Computed values

Mg4/Ru(0001), most stable cluster geometry obtained, surface reaction not included / RPBE (remark: the same calculation in r2SCAN+rVV10 missed its lab check) / energy per atom to break the cluster up completely into isolated adatoms on the surface: -0.07 eV / excess energy per atom relative to the bulk metal: -0.57 eV / Eb/n relative to isolated gas-phase atoms (positive = bound): 1.91 eV / fragmentation energy, N → 2 + 2 atoms, both fragments adsorbed: -0.14 eV